| formula | system | functional | remark | frequency up to which the spectral thermal conductivity integrates to 50% of κ_lat [THz] | phonon mean-free-path threshold below which 50% of heat conduction occurs [nm] |
|---|---|---|---|---|---|
| c-Si | iodine substitutional, defect charge +1, conc. 1E20 cm-3, temp. 300 K, relaxation-time approx., w/o free-carrier scattering | HSE06 (partly with r²SCAN force constants) + T-matrix and Boltzmann transport | the same calculation in r2SCAN missed its lab check on dopants that give free carriers; rough, as its electronic state depends on the k-points | 1.5 | 540 |
| ZB InP | interstitial nickel atom, charge state 0, defect concentration 1×10²⁰ cm⁻³, T = 300 K, within the RTA | PBEsol (partly with r²SCAN force constants) + T-matrix and Boltzmann transport | the same calculation in r2SCAN missed its lab check | 0.90 | 510 |